[DFT-HSE06] BaHf2O5 (space group C2/m), interstitial H: trap level Et − Ev (+/-) = 3.89 eV, trap depth Ec − Et (+/-) = 1.22 eV
[DFT-HSE06] Mg3WO6 (space group R-3), W vacancy, site 3b at 0 0 0.5: trap level Et − Ev (4+/3+) = 1.22 eV, trap depth Ec − Et (4+/3+) = 3.59 eV, trap level Et − Ev (2-/5-) = 3.35 eV, trap depth Ec − Et (2-/5-) = 1.46 eV, trap level Et − Ev (5-/6-) = 4.04 eV, trap depth Ec − Et (5-/6-) = 0.77 eV
[r2SCAN with HSE06 band edges] LaNb₇O₁₂ (space group P2₁/c), Va_Nb center, Wyckoff 4e, x = 0.16, y = 0.13, z = 0.62: trap level Et − Ev (-/2-) = 0.84 eV, trap depth Ec − Et (-/2-) = 0.37 eV, trap level Et − Ev (2-/3-) = 1.02 eV, trap depth Ec − Et (2-/3-) = 0.18 eV
[DFT-r2SCAN] polar orthorhombic hafnium dioxide (space group Pca2₁), Ta_Hf–Hᵢ center (remark: some electrons of Ta_Hf–H_i(-5) may be the host's own; some electrons of Ta_Hf–H_i(-6) may be the host's own; Ta_Hf–H_i(-6) may not be converged): trap level Et − Ev (5-/6-) = 4.87 eV